Simulation summary

CsCl-type TmAu was studied in LDA, where its energy of formation equals -0.93 eV per atom.
Within OFR2, C15 ZrCr2 in Fd-3m is found to have an energy of formation of 0.01 eV per atom.
monoclinic H₃PO₄ in P2₁/c, No. 14 was studied in BLYP (remark: it relaxed far from the starting structure), where its energy of formation equals -1.47 eV per atom. As measured, H3PO4 (P21/c) has a formation enthalpy of -1281 kJ/mol (298 K).
Within MS2, tetragonal BaMn₂As₂ in I4/mmm, No. 139 is found to have an energy of formation of -0.80 eV per atom.